DFT results

We ran rev-vdW-DF2 on CO(ads) on O-precovered Ir(111) with an O areal density of 5.8 × 10^14 cm⁻² (in-plane cell area 1.03 nm²) and found that its d_min(C–Ir), adsorbate C to surface Ir is 1.86 Å and its d(C–O) in the adsorbate is 1.15 Å.